Simulation summary

Q: What does r²SCAN give for MnCo4Al2In (Pmmm) (remark: doubtful)?
A: The net magnetic moment μ is 0.61 μB/atom.

Q: What does AM05+SOC give for Co2PtNi (I4/mmm, no. 139)?
A: The net magnetic moment μ is 1.13 μB/atom.

Q: What does r²SCAN give for Cu2CoCrO4 (C2/m, no. 12) ((001) in-plane biaxial strain of -1.2%)?
A: The net magnetic moment μ is 0.00 μB/atom.

Task: estimate the LDA result for 1T-VS2 (+1.2% axial strain in the [11-20] direction).
Answer: net magnetic moment μ 0.00 μB/atom

Task: estimate the rVV10 result for CoRh3O8 (R-3m, no. 166).
Answer: net magnetic moment μ 0.12 μB/atom

Q: What does rev-vdW-DF2 give for Ba2CrNbS6 (Fm-3m, no. 225) (remark: not the ground state)?
A: The net magnetic moment μ is 0.30 μB/atom.

Q: What does HSE give for MnAg8 (I4/mmm, no. 139) (remark: not the ground state)?
A: The net magnetic moment μ is 0.53 μB/atom.

Task: estimate the LDA+U result for NiC2N2SeS (Cm).
Answer: net magnetic moment μ 0.29 μB/atom